{"compound": "AgCuCdSiTe4", "space_group": "I-4, No. 82", "system": "temperature: 600, bands: hse06, carriers: electrons, doping: 19", "method": "perturbation theory (r2SCAN)", "ion-clamped dielectric constant passed to AMSET": 9.9}
{"compound": "Cu2MgSiTe4", "space_group": "I-42m, No. 121", "system": "temperature: 300, bands: hse06, carriers: electrons, doping: 19", "method": "perturbation theory (r2SCAN)", "ion-clamped dielectric constant passed to AMSET": 9.3}
{"compound": "α-GeSe", "space_group": "Pnma, No. 62", "system": "temperature: 300, bands: hse06, carriers: holes, doping: 19", "method": "perturbation theory (r2SCAN)", "ion-clamped dielectric constant passed to AMSET": 12.1}
{"compound": "InAlO3", "space_group": "P63/mmc", "method": "perturbation theory (r2SCAN)", "ion-clamped dielectric constant passed to AMSET": 3.6}
{"compound": "Zn2PbSiAs4", "space_group": "I-4, No. 82", "system": "temperature: 900, bands: hse06, carriers: holes, doping: 19", "method": "perturbation theory (r2SCAN)", "ion-clamped dielectric constant passed to AMSET": 16.1}
{"compound": "K2Sn2O3", "space_group": "I2_13, No. 199", "system": "temperature: 900, bands: hse06, carriers: electrons, doping: 19", "method": "perturbation theory (r2SCAN)", "ion-clamped dielectric constant passed to AMSET": 4.7}
{"compound": "Ag2AlBSe4", "space_group": "I-4", "method": "perturbation theory (r2SCAN)", "ion-clamped dielectric constant passed to AMSET": 7.0}
{"compound": "K2Te3", "space_group": "Pnma, No. 62", "system": "temperature: 600, bands: hse06, carriers: electrons, doping: 19", "method": "perturbation theory (r2SCAN)", "ion-clamped dielectric constant passed to AMSET": 8.6}
{"compound": "IrTe6Br3", "space_group": "R-3c, No. 167", "method": "perturbation theory (r2SCAN)", "ion-clamped dielectric constant passed to AMSET": 9.8}
{"compound": "SiSe", "space_group": "Cmc21", "system": "temperature: 600, bands: hse06, carriers: holes, doping: 19", "method": "perturbation theory (r2SCAN)", "ion-clamped dielectric constant passed to AMSET": 7.3}
{"compound": "Sr3TaSb3O", "space_group": "Pnma, No. 62", "method": "perturbation theory (r2SCAN)", "ion-clamped dielectric constant passed to AMSET": 8.0}
{"compound": "Mg2InSbN4", "space_group": "Pmn2_1, No. 31", "method": "perturbation theory (r2SCAN)", "ion-clamped dielectric constant passed to AMSET": 5.5}
{"compound": "defect chalcopyrite HgGa2S4", "space_group": "I-4", "method": "perturbation theory (r2SCAN)", "ion-clamped dielectric constant passed to AMSET": 6.1}
{"compound": "BeCdGe2P4", "space_group": "I-4, No. 82", "method": "perturbation theory (r2SCAN)", "ion-clamped dielectric constant passed to AMSET": 10.4}
{"compound": "InGeSe3", "space_group": "P-31m", "method": "perturbation theory (r2SCAN)", "ion-clamped dielectric constant passed to AMSET": 8.2}
{"compound": "GeSe2", "space_group": "Fdd2, No. 43", "method": "perturbation theory (r2SCAN)", "ion-clamped dielectric constant passed to AMSET": 5.7}